Relaxed structures from a DFT study of interstitial O near the interface of monoclinic HfO2(001) on amorphous SiO2

They can include metastable forms and reference structures, such as a clean host or a free molecule. Learned potentials proposed many of the starting structures, and made any amorphous part.

A periodic cell (Hf100O357Si78, charge -1, net moment 1 μB), relaxed in HSE06:
535
Lattice="11.5873 11.5557 0 -11.3424 11.5557 0 0 0 26.6217" pbc="T T T"
O -0.968 1.848 0.115
O 0.533 4.097 0.051
O 2.864 8.648 0.078
O -3.536 8.841 0.103
O 7.962 8.828 0.079
O -8.02 11.335 0.109
O 3.454 11.323 0.089
O -0.806 13.364 0.139
O 0.658 15.642 0.054
O 3.001 20.208 0.094
O 1.166 6.746 0.217
O 1.322 18.308 0.217
O 6.291 15.713 0.316
O -5.313 15.785 0.346
O -1.836 5.306 0.521
O 0.582 9.319 0.521
O -8.58 13.865 0.511
O 2.922 13.855 0.51
O -1.613 16.978 0.526
O 0.727 20.897 0.521
O -3.892 11.805 0.643
O 7.576 11.81 0.64
O 5.43 7.077 0.68
Hf -5.783 11.427 0.692
Hf 5.687 11.383 0.706
O -6.031 7.028 0.774
Hf 3.546 6.788 0.923
Hf -1.48 9.038 0.976
Hf -3.515 15.925 0.974
Hf 3.643 18.341 0.961
Hf -1.331 20.588 0.975
Hf 0.782 2.244 1.23
Hf 0.928 13.793 1.226
Hf -3.702 4.494 1.263
Hf -2.239 12.388 1.416
Hf 9.245 12.351 1.412
Hf 4.856 14.748 1.391
Hf -6.631 14.765 1.433
Hf 2.406 10.1 1.547
Hf 0.119 5.598 1.59
Hf 6.849 7.923 1.638
Hf -9.059 10.106 1.558
Hf 0.26 17.153 1.579
Hf -4.659 8.004 1.675
O 3.578 4.926 1.782
O -10.149 11.884 1.792
O 1.336 11.877 1.789
O 8.434 14.245 1.825
O 3.747 16.453 1.763
O -5.627 9.739 1.895
O 5.894 9.702 1.886
O -3.051 14.236 1.929
O -0.853 7.363 2.005
O -0.673 18.948 2.02
O -1.339 10.715 2.394
O 10.128 10.698 2.402
O -5.907 12.978 2.379
O 5.601 13.009 2.373
O -3.583 17.681 2.391
O 0.887 3.788 2.548
O -3.728 6.18 2.466
O 1.046 15.342 2.542
O -8.186 8.367 2.573
O 3.277 8.354 2.555
O -0.649 1.751 2.748
O -2.858 8.684 2.721
O 8.617 8.668 2.707
O 1.635 6.278 2.847
O -7.628 10.959 2.809
O 3.889 10.955 2.757
O -0.504 13.313 2.751
O 6.43 15.579 2.835
O 1.83 17.835 2.819
O -5.135 15.523 2.863
O -1.161 5.122 3.229
O -7.851 14.403 3.243
O 3.669 14.402 3.228
O -0.988 16.68 3.23
O 1.252 9.743 3.269
O -3.211 12.111 3.3
O 8.267 12.113 3.293
O 1.362 21.297 3.277
O 5.885 7.544 3.444
O -5.58 7.586 3.498
Hf 0.334 11.561 3.65
Hf 2.612 4.632 3.701
Hf -1.979 6.98 3.708
Hf 4.859 9.325 3.716
Hf -11.13 11.561 3.658
Hf 7.267 13.845 3.692
Hf -4.198 13.874 3.7
Hf 2.747 16.171 3.692
Hf -1.861 18.512 3.675
Hf -6.637 9.352 3.753
Hf -7.376 12.614 4.035
Hf 4.098 12.599 4.026
Hf 1.767 7.938 4.126
Hf -2.807 10.315 4.097
Hf 8.666 10.29 4.091
Hf -5.011 17.203 4.112
Hf 1.878 19.491 4.129
Hf -0.613 3.361 4.158
Hf -5.152 5.697 4.176
Hf -0.483 14.917 4.155
O -9.414 12.339 4.429
O 2.067 12.335 4.413
O -2.613 3.042 4.515
O 4.321 5.388 4.479
O -4.816 10.032 4.469
O 6.66 10.01 4.462
O -2.472 14.586 4.541
O 4.445 16.944 4.487
O -0.245 7.568 4.567
O -0.125 19.104 4.573
O -0.924 10.555 5.046
O 10.54 10.551 5.048
O 5.986 12.866 5.038
O 1.293 3.642 5.111
O -3.255 5.934 5.121
O 3.646 8.248 5.145
O -5.494 12.871 5.056
O 1.432 15.188 5.103
O -3.125 17.474 5.092
O -7.831 8.248 5.163
O -0.32 1.47 5.342
O 4.383 10.712 5.332
O -0.181 13.018 5.342
O 2.069 6.078 5.421
O -2.516 8.383 5.379
O -7.093 10.718 5.361
O -4.725 15.331 5.401
O 6.724 15.333 5.392
O 2.188 17.628 5.417
O -2.396 19.934 5.362
O 1.364 8.973 5.918
O -3.186 11.3 5.935
O 8.278 11.294 5.923
O -7.754 13.609 5.913
O 3.723 13.598 5.9
O 1.479 20.527 5.924
O -0.972 4.392 5.962
O 5.965 6.593 6.017
O -0.837 15.944 5.963
O -5.511 6.597 6.055
Hf 1.59 1.74 6.285
Hf -2.985 4.059 6.346
Hf -0.614 8.624 6.337
Hf -5.187 10.968 6.295
Hf 6.281 10.957 6.285
Hf 1.721 13.292 6.279
Hf -2.853 15.611 6.348
Hf -0.497 20.169 6.333
Hf 3.949 6.355 6.356
Hf 4.048 17.915 6.374
Hf -8.364 9.655 6.745
Hf 3.112 9.652 6.729
Hf -1.438 11.977 6.71
Hf 10.022 11.971 6.707
Hf -6.024 14.305 6.718
Hf 5.439 14.306 6.716
Hf 0.775 5.069 6.787
Hf -3.767 7.352 6.791
Hf 0.898 16.621 6.786
Hf -3.651 18.895 6.764
O -9.331 11.446 7.049
O 2.143 11.443 7.041
O 4.373 4.536 7.147
O -4.752 9.126 7.11
O 6.716 9.12 7.099
O -2.362 13.794 7.149
O 9.089 13.791 7.134
O 4.487 16.088 7.144
O -0.151 6.859 7.237
O -0.022 18.412 7.242
O -0.586 10.28 7.644
O -0.467 21.834 7.644
O 1.649 3.358 7.719
O -5.133 12.608 7.67
O 6.33 12.604 7.659
O 1.775 14.91 7.714
O -2.897 5.658 7.774
O -7.467 7.96 7.77
O 4.004 7.959 7.755
O -2.77 17.218 7.763
O -6.681 10.521 7.938
O 4.787 10.519 7.924
O 0.101 1.291 7.952
O 2.45 5.916 8.041
O -2.111 8.194 8.037
O 0.232 12.843 7.951
O -4.316 15.18 8.001
O 7.143 15.181 7.996
O 2.574 17.472 8.043
O -1.987 19.748 8.028
O 2.013 9.299 8.501
O -2.513 11.637 8.524
O 8.946 11.636 8.518
O -7.062 13.987 8.543
O 4.402 13.985 8.539
O 2.13 20.857 8.513
O -0.312 4.708 8.621
O -0.188 16.261 8.621
O -4.802 7.035 8.685
O 6.657 7.027 8.666
Hf -5.798 8.808 8.939
Hf 5.67 8.802 8.927
Hf -10.379 11.113 8.873
Hf 1.093 11.109 8.868
Hf -3.43 13.426 8.904
Hf 8.033 13.426 8.898
Hf 3.323 4.208 8.969
Hf 3.445 15.761 8.97
Hf -1.233 6.512 9.064
Hf -1.111 18.068 9.06
Hf 9.379 9.829 9.349
Hf 4.827 12.149 9.279
Hf -6.64 12.153 9.287
Hf 0.16 2.894 9.372
Hf -4.365 5.206 9.434
Hf 2.491 7.552 9.441
Hf -2.088 9.833 9.356
Hf 0.282 14.447 9.371
Hf -4.242 16.761 9.428
Hf 2.612 19.11 9.451
O -4.073 9.535 9.734
O 7.393 9.529 9.727
O -8.637 11.812 9.671
O 2.832 11.809 9.665
O -1.828 2.438 9.87
O 0.528 7.104 9.92
O -1.703 13.988 9.879
O -6.246 16.448 9.863
O 5.217 16.448 9.864
O 0.65 18.658 9.924
O -0.209 10.131 10.2
O -0.089 21.686 10.202
O 2.02 3.179 10.31
O -4.756 12.395 10.26
O 6.709 12.396 10.253
O 2.142 14.733 10.306
O -2.505 5.377 10.399
O -7.042 7.736 10.393
O 4.424 7.735 10.383
O -2.382 16.93 10.393
O 0.464 0.991 10.549
O -6.326 10.226 10.517
O 5.14 10.226 10.506
O 0.591 12.544 10.547
O -4.005 14.845 10.534
O 7.459 14.846 10.531
O 2.833 5.599 10.634
O 2.955 17.153 10.637
O -1.771 7.91 10.735
O -1.65 19.465 10.732
O 2.111 8.833 11.101
O -2.494 10.947 11.141
O 8.969 10.949 11.134
O -7.024 13.175 11.073
O 4.442 13.176 11.065
O 2.231 20.389 11.11
O -0.213 3.87 11.255
O -0.09 15.426 11.255
O -4.751 6.119 11.521
Hf -9.022 12.765 11.525
Hf 2.445 12.763 11.52
O -4.627 17.679 11.516
Hf -2.248 3.626 11.582
Hf 4.711 5.925 11.619
Hf -4.402 10.455 11.604
Hf 7.063 10.454 11.596
Hf -2.125 15.182 11.583
Hf 4.831 17.479 11.623
Hf 0.117 8.249 11.705
Hf 0.237 19.803 11.708
Hf -0.707 11.531 11.828
Hf 10.754 11.529 11.827
Hf -5.212 13.754 11.794
Hf 6.251 13.753 11.79
Hf -7.616 9.466 11.899
Hf 3.851 9.465 11.888
Hf 1.556 4.59 12.027
Hf 1.675 16.145 12.029
O 3.023 11.138 12.343
Hf -3.052 7.029 12.383
O -3.94 8.756 12.381
O 7.528 8.759 12.378
O -8.442 11.141 12.35
Hf -2.93 18.586 12.383
O -6.331 15.412 12.487
O 5.132 15.41 12.491
O 1.462 6.873 12.571
O 1.584 18.424 12.571
O -0.443 9.836 12.708
O -0.326 21.39 12.709
O 2.543 2.891 12.85
O -1.706 13.2 12.799
O 9.757 13.2 12.797
O 2.663 14.444 12.844
O -4.139 12.225 12.881
O 7.324 12.225 12.876
O -7.463 7.709 13.001
O 4.004 7.712 12.995
O -3.726 14.624 13.042
O 7.736 14.624 13.039
O -2.116 4.94 13.086
O -6.01 10.507 13.089
O 5.457 10.506 13.08
O -1.993 16.498 13.087
O -0.979 7.066 13.177
O -10.655 12.206 13.152
O 0.813 12.207 13.152
O -0.858 18.624 13.179
O 3.288 5.392 13.265
O 3.409 16.944 13.271
Si -7.343 14.665 13.54
Si 4.118 14.66 13.539
Si 2.717 6.883 13.584
O -6.564 13.157 13.606
O 4.901 13.154 13.597
Si -3.093 13.257 13.643
Si 8.368 13.257 13.641
Si 2.837 18.434 13.587
O 0.475 4.777 13.651
O 0.594 16.331 13.653
Si -0.878 5.576 13.933
Si -0.756 17.134 13.937
Si -6.312 11.609 14.235
Si 5.155 11.606 14.228
O 1.602 9.819 14.269
O 1.722 21.374 14.268
O -3.386 6.925 14.368
O -3.269 18.482 14.367
Si -10.644 11.276 14.463
Si 0.824 11.277 14.463
O 2.304 7.404 15.062
O -0.679 11.016 15.061
O 10.782 11.014 15.061
O -7.542 11.054 15.08
O 3.923 11.053 15.071
O -7.434 15.091 15.05
O 4.011 15.064 15.055
O 2.421 18.956 15.064
O -3.144 13.234 15.267
O 8.316 13.235 15.265
O -5.208 11.806 15.386
O 6.255 11.805 15.382
O -1.058 5.366 15.534
Si 1.617 8.796 15.537
O -0.93 16.931 15.539
Si 1.733 20.349 15.535
O -2.495 9.103 15.564
O 8.963 9.102 15.567
O -9.836 11.955 15.715
O 1.633 11.957 15.715
Si -3.228 7.655 15.776
Si -3.115 19.21 15.775
O 0.074 8.646 15.968
Si -1.108 9.77 16.015
O 0.189 20.198 15.959
Si -0.991 21.323 16.013
Si -4.451 12.941 16.231
Si 7.008 12.941 16.229
Si -8.572 11.12 16.303
Si 2.9 11.123 16.298
O -4.682 7.851 16.429
O 6.773 7.852 16.426
O -5.341 14.294 16.437
O 6.119 14.295 16.434
Si -6.732 15.139 16.488
Si 4.725 15.137 16.486
O -9.012 9.591 16.678
O 2.462 9.595 16.677
O 4.783 5.154 16.8
O 4.89 16.714 16.773
O -2.418 6.885 16.982
O -2.311 18.435 16.982
Si -1.199 5.835 17.07
Si -1.084 17.395 17.076
O -1.23 10.324 17.509
O 10.237 10.319 17.509
O -7.816 14.514 17.496
O 3.654 14.524 17.516
O 0.173 6.539 17.557
O -7.946 11.871 17.574
O 3.531 11.879 17.564
O 0.276 18.117 17.573
O -6.884 7.709 17.652
O 4.583 7.705 17.672
O -4.133 12.332 17.692
O 7.325 12.333 17.691
Si -5.375 8.315 17.792
Si 6.092 8.312 17.798
Si 4.212 6.146 17.95
O -5.14 9.9 17.881
O 6.327 9.898 17.883
Si 4.323 17.708 17.924
O 2.634 5.987 18.144
O 2.744 17.562 18.121
O -1.442 4.675 18.218
O -1.318 16.232 18.223
Si -8.268 13.248 18.369
Si 3.2 13.246 18.373
O 1.502 1.725 18.698
Si -4.429 11.089 18.716
Si 7.036 11.087 18.716
O 1.627 13.266 18.698
Si 1.208 6.364 18.775
Si 1.325 17.929 18.776
Si -1.398 10.593 19.076
Si 10.07 10.594 19.075
O -4.814 7.693 19.193
O 6.667 7.692 19.193
O 4.986 5.666 19.28
O 5.095 17.217 19.252
O -2.994 10.7 19.376
O 8.474 10.704 19.374
O -0.599 11.939 19.446
O 10.868 11.942 19.44
O 1.325 7.724 19.616
O 1.452 19.28 19.633
Si -0.754 4.384 19.69
O 0.652 5.187 19.73
O -7.362 13.295 19.686
O 4.1 13.283 19.694
Si -0.625 15.939 19.693
O 0.784 16.74 19.724
Si 0.389 1.477 19.851
O -0.712 9.394 19.926
O -5.511 11.403 19.867
O 5.955 11.396 19.871
Si 0.513 13.027 19.853
O -0.585 20.955 19.928
O -0.444 2.84 20
O -0.313 14.394 19.996
Si -5.331 6.431 20.058
Si 6.158 6.435 20.073
O -4.093 5.448 20.32
O -3.946 17.009 20.33
Si 0.732 8.92 20.496
O -9.634 10.133 20.454
O 1.825 10.125 20.453
Si 0.859 20.484 20.502
Si 4.945 12.346 20.69
Si -6.513 12.363 20.685
O -1.678 4.87 20.925
O -1.539 16.425 20.935
O -10.151 12.563 21.197
O 1.314 12.555 21.2
O -6.013 6.823 21.481
O 5.491 6.837 21.5
O -7.653 11.564 21.55
O -5.497 13.299 21.5
O 5.958 13.279 21.516
Si -3.144 5.02 21.554
Si -9.255 11.248 21.584
Si 2.201 11.235 21.587
O 3.805 11.546 21.554
Si -3.004 16.572 21.569
O 0.558 8.474 22.045
O -6.087 15.772 22.013
O 5.351 15.755 21.997
O 7.873 15.155 22.15
O 0.684 20.049 22.055
O -3.577 15.151 22.153
Si -5.077 14.564 22.393
Si 6.374 14.56 22.383
Si 5.062 5.719 22.593
Si 5.153 17.259 22.573
O -3.179 6.207 22.677
O -3.039 17.761 22.69
O -9.734 10.62 23.017
O 1.714 10.602 23.017
O 3.558 5.846 23.101
O 3.663 17.379 23.116
Si 0.736 9.333 23.404
Si 0.88 20.906 23.412
O -5.461 5.849 23.852
O -0.707 9.814 23.919
O -5.288 14.008 23.903
O 6.196 14.026 23.907
O -5.314 17.422 23.879
O -0.554 21.398 23.943
Si -4.072 6.627 23.983
Si -3.929 18.217 23.986
O -4.357 8.187 24.245
O 7.093 8.227 24.197
O 1.694 4.676 24.328
O -1.191 12.252 24.336
O 10.25 12.273 24.337
O -0.235 2.992 24.425
O -0.105 14.543 24.425
O 1.843 16.204 24.37
Si 3.206 5.165 24.536
O -3.19 10.42 24.488
O 8.29 10.432 24.496
O 1.312 8.415 24.599
O -7.807 12.978 24.604
O 3.672 12.981 24.59
Si 3.345 16.717 24.572
O 1.471 19.988 24.599
O -0.591 17.093 24.738
O -0.754 5.509 24.76
Si -1.661 10.769 24.791
Si 9.814 10.78 24.806
Si -6.532 13.986 24.911
Si 4.946 13.979 24.911
O -7.211 15.437 24.875
O 4.282 15.439 24.929
Si 0.331 4.366 25.065
Si 0.452 15.916 25.066
Si -0.372 1.621 25.218
Si -0.255 13.178 25.222
O -3.313 6.048 25.291
Si -4.197 9.43 25.294
Si 7.28 9.428 25.284
O -3.144 17.759 25.319
O 3.413 6.194 25.701
O -5.524 10.213 25.719
O 5.955 10.212 25.722
O -10.217 12.63 25.673
O 1.264 12.644 25.669
O 3.575 17.757 25.723
Si -1.779 6.225 25.776
Si -1.591 17.843 25.757
O -2.941 14.999 25.9
O -1.32 7.728 26.013
Si -8.583 12.657 25.99
Si 2.894 12.651 25.977
O -1.095 19.345 25.981
Si 1.361 8.224 26.197
Si 1.495 19.792 26.198
O -1.498 10.75 26.404
O 9.981 10.782 26.422
O -6.136 13.401 26.389
O 5.348 13.382 26.38
